Computed values

| Compound | Space group | Theory | In$_3$As$_2$P–In$_3$SbAs$_2$ mixing energy (Cmc21 endmembers as reference) [meV atom⁻¹] |
|---|---|---|---|
| In$_6$SbAs$_4$P | #8 | BLYP+D3(BJ) | 6.220 |